First-principles data

When Ni₃CdN (space group No. 221) is calculated with r2SCAN, the resistivity rise at 300 K is 0.37 % per K, the resistivity at 77 K is 6.7 μΩ cm, the resistivity of 8nm wire along best of three axes at 300 K is 61 μΩ cm, the current weighted mean free path at 300 K is 6.7 nm, the Drude lifetime at 300 K is 9.9 fs and the electronic thermal conductivity by Wiedemann Franz at 300 K is 18 W/(m K).
We ran r2SCAN on fcc Ag and found that its resistivity rise at 300 K is 0.35 % per K, its resistivity at 77 K is 0.34 μΩ cm, its resistivity of 8nm wire along best of three axes at 300 K is 13 μΩ cm, its current weighted mean free path at 300 K is 49 nm, its Drude lifetime at 300 K is 32 fs and its electronic thermal conductivity by Wiedemann Franz at 300 K is 410 W/(m K).
We ran r2SCAN on LuAlSi (space group No. 63) and found that its resistivity rise at 300 K is 0.39 % per K, its resistivity at 77 K is 1.8 μΩ cm, its resistivity of 8nm wire along best of three axes at 300 K is 24 μΩ cm, its current weighted mean free path at 300 K is 14 nm, its Drude lifetime at 300 K is 17 fs and its electronic thermal conductivity by Wiedemann Franz at 300 K is 51 W/(m K).
When L12 ZrRh₃ is calculated with r2SCAN, the resistivity rise at 300 K is 0.36 % per K, the resistivity at 77 K is 1.7 μΩ cm, the resistivity of 8nm wire along best of three axes at 300 K is 19 μΩ cm, the current weighted mean free path at 300 K is 7.3 nm, the Drude lifetime at 300 K is 11 fs and the electronic thermal conductivity by Wiedemann Franz at 300 K is 62 W/(m K).
We ran r2SCAN on YPdZn (space group No. 189) and found that its resistivity rise at 300 K is 0.35 % per K, its resistivity at 77 K is 11 μΩ cm, its resistivity of 8nm wire along best of three axes at 300 K is 43 μΩ cm, its current weighted mean free path at 300 K is 3.2 nm, its Drude lifetime at 300 K is 6.0 fs and its electronic thermal conductivity by Wiedemann Franz at 300 K is 13 W/(m K).
We ran r2SCAN on ZrGa₂ (space group No. 65) and found that its resistivity rise at 300 K is 0.36 % per K, its resistivity at 77 K is 3.2 μΩ cm, its resistivity of 8nm wire along best of three axes at 300 K is 31 μΩ cm, its current weighted mean free path at 300 K is 9.4 nm, its Drude lifetime at 300 K is 13 fs and its electronic thermal conductivity by Wiedemann Franz at 300 K is 35 W/(m K).
When BaPtIn₂ (space group No. 63) is calculated with PBEsol + SOC, the resistivity rise at 300 K is 0.34 % per K, the resistivity at 77 K is 6.4 μΩ cm, the resistivity of 8nm wire along best of three axes at 300 K is 53 μΩ cm, the current weighted mean free path at 300 K is 7.8 nm, the Drude lifetime at 300 K is 12 fs and the electronic thermal conductivity by Wiedemann Franz at 300 K is 25 W/(m K).
When Ta₃B₄ (space group No. 71) is calculated with r2SCAN, the resistivity rise at 300 K is 0.44 % per K, the resistivity at 77 K is 1.0 μΩ cm, the resistivity of 8nm wire along best of three axes at 300 K is 18 μΩ cm, the current weighted mean free path at 300 K is 12 nm, the Drude lifetime at 300 K is 13 fs and the electronic thermal conductivity by Wiedemann Franz at 300 K is 76 W/(m K).
When Cu₂GeTe₃ (space group No. 44) is calculated with PBEsol + SOC, the resistivity rise at 300 K is 0.35 % per K, the resistivity at 77 K is 15 μΩ cm, the resistivity of 8nm wire along best of three axes at 300 K is 140 μΩ cm, the current weighted mean free path at 300 K is 13 nm, the Drude lifetime at 300 K is 29 fs and the electronic thermal conductivity by Wiedemann Franz at 300 K is 9.8 W/(m K).
We ran r2SCAN on BaAl₂Ge₂ (space group No. 139) and found that its resistivity rise at 300 K is 0.36 % per K, its resistivity at 77 K is 15 μΩ cm, its resistivity of 8nm wire along best of three axes at 300 K is 140 μΩ cm, its current weighted mean free path at 300 K is 7.7 nm, its Drude lifetime at 300 K is 13 fs and its electronic thermal conductivity by Wiedemann Franz at 300 K is 8.7 W/(m K).
When CaPdPb (space group P-62m) is calculated with PBEsol + SOC, the resistivity rise at 300 K is 0.34 % per K, the resistivity at 77 K is 9.4 μΩ cm, the resistivity of 8nm wire along best of three axes at 300 K is 63 μΩ cm, the current weighted mean free path at 300 K is 6.5 nm, the Drude lifetime at 300 K is 12 fs and the electronic thermal conductivity by Wiedemann Franz at 300 K is 17 W/(m K).
When Ta₂C (space group No. 58) is calculated with r2SCAN, the resistivity rise at 300 K is 0.40 % per K, the resistivity at 77 K is 2.9 μΩ cm, the resistivity of 8nm wire along best of three axes at 300 K is 45 μΩ cm, the current weighted mean free path at 300 K is 12 nm, the Drude lifetime at 300 K is 21 fs and the electronic thermal conductivity by Wiedemann Franz at 300 K is 35 W/(m K).
We ran r2SCAN on LiO₂ (space group No. 71) and found that its resistivity rise at 300 K is 0.37 % per K, its resistivity at 77 K is 8.2 μΩ cm, its resistivity of 8nm wire along best of three axes at 300 K is 62 μΩ cm, its current weighted mean free path at 300 K is 3.5 nm, its Drude lifetime at 300 K is 6.8 fs and its electronic thermal conductivity by Wiedemann Franz at 300 K is 12 W/(m K).
When ThPd₂Ge₂ (space group No. 139) is calculated with PBEsol + SOC, the resistivity rise at 300 K is 0.35 % per K, the resistivity at 77 K is 4.7 μΩ cm, the resistivity of 8nm wire along best of three axes at 300 K is 23 μΩ cm, the current weighted mean free path at 300 K is 6.3 nm, the Drude lifetime at 300 K is 9.0 fs and the electronic thermal conductivity by Wiedemann Franz at 300 K is 32 W/(m K).
We ran r2SCAN on Nb₄NiP (space group No. 124) and found that its resistivity rise at 300 K is 0.37 % per K, its resistivity at 77 K is 9.6 μΩ cm, its resistivity of 8nm wire along best of three axes at 300 K is 62 μΩ cm, its current weighted mean free path at 300 K is 2.5 nm, its Drude lifetime at 300 K is 7.7 fs and its electronic thermal conductivity by Wiedemann Franz at 300 K is 10 W/(m K).
When Sc₂SbSe (space group No. 59) is calculated with PBEsol + SOC, the resistivity rise at 300 K is 0.37 % per K, the resistivity at 77 K is 3.6 μΩ cm, the resistivity of 8nm wire along best of three axes at 300 K is 36 μΩ cm, the current weighted mean free path at 300 K is 7.6 nm, the Drude lifetime at 300 K is 17 fs and the electronic thermal conductivity by Wiedemann Franz at 300 K is 27 W/(m K).